Calculated properties

At the r2SCAN+rVV10 level, Gd2GeAt2 (P-3m1) shows a theoretical layer band gap of 0.42 eV, a theoretical layer least direct gap of 0.73 eV and a theoretical layer band gap with spin-orbit coupling of 0.10 eV.